Computed values

compound  space group  system  theory  orientationally averaged lattice thermal conductivity κ_lat with boundary scattering in 50 nm grains and the mass of one element changed (r²SCAN-BTE, T = 300 K) [W m⁻¹ K⁻¹]
Al2SiTe  No. 122  temperature: 300, grain: 50, mass of: Al, mass: 69.7  Boltzmann equation in r2SCAN, with Al's mass set to 69.7  4.49
K2Zn3SiAs4  No. 21  temperature: 300, grain: 50, mass of: Zn, mass: 16.0  Boltzmann equation in r2SCAN, with Zn's mass set to 16  1.49
Ca(N3)2  Fddd  temperature: 300, grain: 50, mass of: Ca, mass: 87.6  Boltzmann equation in r2SCAN, with Ca's mass set to 87.6  1.72
spinel AgIn5S8  -  temperature: 300, grain: 50, mass of: Ag, mass: 23.0  Boltzmann equation in r2SCAN+rVV10, with Ag's mass set to 23  1.44
Cd2ZnTe3  No. 44  temperature: 300, grain: 50, mass of: Cd, mass: 200.6  Boltzmann equation in r2SCAN, with Cd's mass set to 200.6  1.25
RbLiZnS2  No. 119  temperature: 300, grain: 50, mass of: Rb, mass: 133.0  Boltzmann equation in r2SCAN+rVV10, with Rb's mass set to 133  1.73
rhombohedral Al4C3  No. 166  temperature: 300, grain: 50, mass of: C, mass: 3.0  Boltzmann equation in r2SCAN, with C's mass set to 3  19.31
spinel Y2CdSe4  -  temperature: 300, grain: 50, mass of: Cd, mass: 24.3  Boltzmann equation in r2SCAN+rVV10, with Cd's mass set to 24.3  2.03